Simulation summary

compound & symmetry & method & remark & formation energy referenced to the Pm-3m phases of RbCaCl$_3$ and RbCdCl$_3$ [meV/atom] \\
\hline
Rb4Ca3CdCl12 & Im-3m & SevenNet-l3i5+D3(BJ) (machine-learned potential) & doubtful: the cell and its end members may not have kept one structure & 1.978 \\